Calculated properties

RPBE on rescaled r²SCAN geometries run on RhAl [Pm-3m], I trapped at a vacancy of Al, I next to 8 Rh and 6 Al (remark: not checked against measurements; the small cell strains the interstitial, raising its energy) finished: binding energy of interstitial iodine to the vacancy excluding ZPE (positive for attraction) = 6.77 eV, vacancy trap binding energy for the iodine interstitial (attraction positive, r2SCAN ZPVE included) = 6.78 eV
r²SCAN on HSE06 geometries run on HZO [Pc, No. 7], C_O–Al_Hf pair, polar orthorhombic phase, alternating Hf/Zr (001) layers, charge state 0, S = 1/2, O site coordinated by 2 Hf and 1 Zr (average distance 2.11 Å), approximately C1 symmetry finished: integrated spin density summed over all Al sites = 0.01 electrons, integrated spin density summed over all C sites = 0.75 electrons, integrated spin density summed over all Hf sites = 0.02 electrons, integrated spin density summed over all O sites = 0.21 electrons, integrated spin density summed over all Zr sites = 0.02 electrons
r2SCAN run on β-gallium oxide [C2/m, No. 12], Pb_Ga, octahedrally coordinated Ga site, q = +1 finished: off-centre shift of lead relative to the lattice site = 0.06 angstrom
PBEsol on r²SCAN geometries run on Ni₂Al₃ [P3̄m1, No. 164], Ti_Ni, chemical-potential range limited by precipitation of the pure elements or by vacancies forming spontaneously, without other compounds as competing phases (remark: not checked against measurements) finished: defect formation energy of dissolved Ti, Ni-rich chemical potentials, bulk Ti reference = 2.97 eV, defect formation energy of dissolved Ti, Al-rich chemical potentials, bulk Ti reference = 1.42 eV
G0W0@ωB97X-D3(BJ)//ωB97X-D3(BJ) run on gaseous TiCl2(NMe2), name: dichloro(dimethylamido)titanium (remark: not checked against measurements) finished: negative of the energy of occupied level 1 relative to vacuum, counted from the highest, degenerate levels grouped = 8.3 eV, negative of the energy of occupied level 2 relative to vacuum, counted from the highest, degenerate levels grouped = 9.6 eV, negative of the energy of occupied level 3 relative to vacuum, counted from the highest, degenerate levels grouped = 11.6 eV, negative of the energy of occupied level 4 relative to vacuum, counted from the highest, degenerate levels grouped = 11.6 eV, negative of the energy of occupied level 5 relative to vacuum, counted from the highest, degenerate levels grouped = 11.8 eV, negative of the energy of occupied level 6 relative to vacuum, counted from the highest, degenerate levels grouped = 12.4 eV
HSE06 run on Al vacancy near the pseudomorphic Al₀.₂₅Ga₀.₇₅N/GaN(0001) interface, 3.5 Å inside Al₀.₂₅Ga₀.₇₅N, measured from interface 2 with the N-polar (0001̄) face of GaN, bonded to 4 N (remark: one site in one model; the defect moves or rebonds away from this site; this method missed its lab check) finished: vertical transition level relative to the valence band maximum of GaN, q = +4 → +3 = 0.72 eV, Franck-Condon shift in the final state of the +4 → +3 charge transition = 0.70 eV, configuration coordinate displacement ΔQ for the +4/+3 transition = 2.1 amu^½ Å
LDA run on Pca2₁ HfO₂ with 6.25% Ba on cation sites, compensated by vacancies on 3.12% of O sites, (111) layer, -2% biaxial strain, one quasi-random Hf₃₀Ba₂O₆₂ structure, lowest polarization-inversion path found with no constraint on the path, 32 formula units (remark: not checked against measurements; the path passes a structure below both polar states) finished: ferroelectric switching energy barrier = 17.1 meV per formula unit
rev-vdW-DF2 run on bare β-Mo₂N(001), ordered monolayer of the thiol C6H6S (R-SH → RS* + ½ H2, R = phenyl), grafting density 3.69 molecules/nm², 2 per simulation cell (remark: not checked against measurements; r2SCAN+rVV10's magnetism here may be an artefact) finished: work function of the bare surface = 4.14 eV